When Zr2VN3 (#71) (+1% [100] uniaxial strain, lateral dimensions fixed) is calculated with PBEsol, the average DOS within approximately ±0.2 eV of the Fermi level is 0.512 states/eV per atom, the spin polarization P close to the Fermi level is 26.44 %, the highest spin moment of any atom is 1.155 Bohr magnetons, the strain energy is 1.474 meV/atom and the uniaxial stress (tension positive) is 4.388 GPa.

We ran SOGGA on SrPdAs (#187) and found that its E_f is -0.92 eV atom⁻¹.

When Cs4RuO4 (#12) is calculated with r²SCAN (remark: doubtful), the hole effective mass (harmonic mean over directions) is 3.919 m0.

When Co6LiZnGa4 (#139) (ε_biax = +1% in the (100) plane) is calculated with PBEsol, the volume is 11.4 A^3/atom.